DFT results

PtCu3 (space group Pm-3m)
functional: r2SCAN
a: 3.684 Å
D_calc: 12.81 g/cm3
average nearest-neighbor distance: 2.605 Å
shortest bond length from Cu to its first coordination sphere: 2.605 Å
maximum first-shell Cu–neighbour separation r_max: 2.605 Å
experimental value: a = 3.682 Å (ordered Cu3Au type)